1. SnH3SBr3 (Pmc21): r²SCAN+rVV10 formation energy -0.45 eV/atom
2. Ga2AlCrS6 (C2/c): r²SCAN formation energy -0.95 eV/atom
3. K3 O9 Pd1 Pu2 (P-3m1, no. 164): r²SCAN formation energy -2.14 eV/atom
4. C1 Sb2 Sc6 (Fm-3m, no. 225): r²SCAN formation energy -0.72 eV/atom
5. Si4 Sr5 (C2/m, no. 12): r²SCAN formation energy -0.49 eV/atom
6. K<sub>2</sub>Mg(SO<sub>4</sub>)<sub>2</sub>·6H<sub>2</sub>O (P2<sub>1</sub>/c, no. 14): r²SCAN formation energy -1.50 eV/atom; vs measured: formation enthalpy -4538 kJ/mol for K2Mg(SO4)2(H2O)6 (monoclinic)
7. Pd5 S1 Y1 (P4/mmm, no. 123): r²SCAN formation energy -0.62 eV/atom
8. Ca2 Ga9 Ni3 (C2/c, no. 15): r²SCAN formation energy -0.45 eV/atom
9. CsHgPuSe3 (Cmcm): r²SCAN+rVV10 formation energy -1.34 eV/atom
10. Y4Ni2Zn3 (P2/m): r²SCAN formation energy -0.38 eV/atom
11. Au3 Ga1 Sr1 (P6<sub>3</sub>/mmc, no. 194): r²SCAN formation energy -0.58 eV/atom
12. C11H11F2NO3 (P21): r²SCAN+rVV10 formation energy -0.45 eV/atom
13. Co1 Sc2 Zn1 (Cmcm, no. 63): r²SCAN formation energy -0.34 eV/atom
14. Am1 B2 Pt6 (P6/mmm, no. 191): r²SCAN formation energy -0.64 eV/atom
15. Al4 Au2 Y1 (Pnma, no. 62): r²SCAN formation energy -0.63 eV/atom
16. Ir2 La3 (P-3m1, no. 164): r²SCAN formation energy -0.71 eV/atom